formula; symmetry; case; functional; result
Co5Ir; P4/mmm; -1.5% biaxial strain in the (001) plane; OFR2; "DOS within ~0.2 eV of EF 1.214 states/eV per atom; spin polarization P close to the Fermi level -46.90 %; maximum local spin moment 1.735 μ_B"
Y4Pd2ZnGa; R-3m, No. 166; -; GGA-PBEsol; "DOS within ~0.2 eV of EF 0.630 states/eV per atom; VRH shear modulus G 31.27 GPa; Hill Young's modulus EH 83.52 GPa; C11 130.1 GPa; C12 64.23 GPa; C13 60.11 GPa"
Al4BN4As; R3m, No. 160; external pressure of 1 GPa; MS-PBEl; DOS within ~0.2 eV of EF 0.084 states/eV per atom
Y2VCo2; Immm, No. 71; -; GGA-PBEsol; DOS within ~0.2 eV of EF 1.126 states/eV per atom
BaBiF6; C2/m, No. 12; at the lattice parameters of CaBiF6; MS-PBEl; DOS within ~0.2 eV of EF 0.534 states/eV per atom
Zr2C; P-3m1; -; WC; "DOS within ~0.2 eV of EF 0.725 states/eV per atom; Fermi-surface average of vF 2.866 10⁵ m/s"
ZrTiSi3; Cmmm; -; r²SCAN+rVV10; DOS within ~0.2 eV of EF 0.453 states/eV per atom
Hf2NbSe3Te3; P3m1, No. 156; ε_biax = -1% in the (0001) plane; r²SCAN+rVV10; "DOS within ~0.2 eV of EF 0.406 states/eV per atom; strain-induced change in total energy 2.181 meV atom⁻¹; avg. in-plane stress (+ = tension) -1.326 GPa"
Cr2InC; R3m; -; HISS; "DOS within ~0.2 eV of EF 0.236 states/eV per atom; Fermi-surface average of vF 4.956 10⁵ m/s"
Co4Zn3Sn; I4/mmm, No. 139; at the lattice parameters of Rh4Zn3Sn; r²SCAN; DOS within ~0.2 eV of EF 0.615 states/eV per atom
Sn3Pb4Si3; Imm2; -; GGA-PBEsol; DOS within ~0.2 eV of EF 0.216 states/eV per atom
CoIr3; Pm-3m, No. 221; -; MS-B86bl; "DOS within ~0.2 eV of EF 1.301 states/eV per atom; Fermi-surface average of vF 4.269 10⁵ m/s"